Formula	Method	Nearest-neighbour C_ads–Rh_surf distance [angstrom]	Nearest-neighbour N_ads–Rh_surf distance [angstrom]	Internal C-N bond length of the adsorbate [angstrom]	d(N–N) in the adsorbate [angstrom]
CH3N(CH2)NH2 on the (111) surface of rhodium	rev-vdW-DF2	2.07	2.13	1.48	1.46